DFT results

interstitial C at a Σ17 61.9° (1 5̄ 5)/(7̄ 1̄ 1) asymmetric GB in bcc Mo (stability rank 27 (of 64 sites, from the most stable down) by ML interatomic potential, 0.71 solute atoms per nm² of area) was studied in GGA-PBEsol (remark: not checked against measurements), where its E_seg relative to the most stable site in bulk Mo (negative if bound) equals -0.93 eV.